Computed values

The reaction NH3(g) + CH3* → NH2* + CH4(g) (exchange with a surface group; the molecule's H atom bonds to the surface group's C atom, and the rest of the molecule stays on the surface) at a surface Ga atom on otherwise H-covered In0.25Ga0.75N(0001) (H on three top atoms in four, a neighbouring Ga bears H, 1.11 nm² cell) was studied in transition-state theory on RPBE//r2SCAN+rVV10 (remark: not checked against measurements; one random arrangement of the alloy), where its log10 r (r in s⁻¹ per free site), from the gas phase at 1 Torr and 700 °C equals -0.4, its log10 r (r in s⁻¹ per free site), from the gas phase at 1 Torr and 900 °C equals 0.1, its log10 r (r in s⁻¹ per free site), from the gas phase at 1 Torr and 1100 °C equals 0.4, its log10 of the rate coefficient in s⁻¹ for crossing the barrier out of the adsorbed state at 700 °C equals 5.8, its log10 of the rate coefficient in s⁻¹ for crossing the barrier out of the adsorbed state at 900 °C equals 7.0 and its log10 of the rate coefficient in s⁻¹ for crossing the barrier out of the adsorbed state at 1100 °C equals 7.8.
The reaction SiH3CH3(g) → SiH2CH3* + H* (dissociative adsorption; SiH2CH3 goes to the C atom and H to the Si atom) at an atom of a step's edge and the lower terrace's nearest (bare Si and bare C) on otherwise hydrogen-terminated 4H-SiC(000-1) surface with steps one bilayer high (2.62 nm² cell) was studied in transition-state theory on HSE06-D3(BJ)//r2SCAN+rVV10 (remark: r2SCAN+rVV10 missed its lab check on barriers; a barrierless path may exist; a lower path may exist; the saddle may be that of another motion), where its log10 r (r in s⁻¹ per free site), from the gas phase at 1 Torr and 1350 °C equals 4.3 and its log10 r (r in s⁻¹ per free site), from the gas phase at 1 Torr and 1600 °C equals 4.1.